Simulation summary

PBE+D3(BJ) run on trigonal WSSe (P3m1) finished: enthalpy of formation = -0.74 eV atom⁻¹
SevenNet-l3i5 (machine-learned potential) run on Hf2Ti3CN4 (R-3m) finished: enthalpy of formation = -1.60 eV atom⁻¹
SevenNet-l3i5 (machine-learned potential) run on tetragonal lanthanum tantalate (LaTaO4) (P-4m2) finished: enthalpy of formation = -2.91 eV atom⁻¹
PET-OMAD-S (machine-learned potential) run on monoclinic Y2GaN3 (yttrium gallium nitride) (Cm) finished: enthalpy of formation = -1.19 eV atom⁻¹
PET-OMat-S (machine-learned potential) run on monoclinic TaGaAs (tantalum gallium arsenide) (C2) finished: enthalpy of formation = -0.21 eV atom⁻¹
PBE+D3(BJ) run on orthorhombic BiSbSe4 (Cmcm) (remark: doubtful: it includes the strain energy of another functional's geometry) finished: enthalpy of formation = 0.04 eV atom⁻¹
DFT-PBE run on Ta2NbVO10 (Amm2) finished: enthalpy of formation = -2.60 eV atom⁻¹
RPBE+D3 run on hexagonal ordered InGa0.5Al0.5Se3 (P-6m2) finished: enthalpy of formation = -0.51 eV atom⁻¹
DFT-PBE run on rhombohedral In4Ga3P6As (R3m) finished: enthalpy of formation = -0.27 eV atom⁻¹
SevenNet-l3i5+D3(BJ) (machine-learned potential) run on tetragonal MgTiS3 (magnesium titanium sulfide) (P4mm) finished: enthalpy of formation = -1.11 eV atom⁻¹
SevenNet-0 (machine-learned potential) run on trigonal Ga6AsN5 (P31m) finished: enthalpy of formation = -0.22 eV atom⁻¹
PET-OMat-S (machine-learned potential) run on Ru3Si (Fm-3m) finished: enthalpy of formation = 0.05 eV atom⁻¹